DFT results

HSE06 on r2SCAN+rVV10 geometries gives a WS2-MoS2-WS2 sandwich structure with AbA-CaC-AbA stacking order (sites lettered from the bottom, anions in capitals, strained to a common lattice) (remark: not checked against measurements) a share of the conduction band minimum on layer 2 from the bottom of 100 % and a share of the conduction band minimum on layer 3 from the bottom of 0.00 %.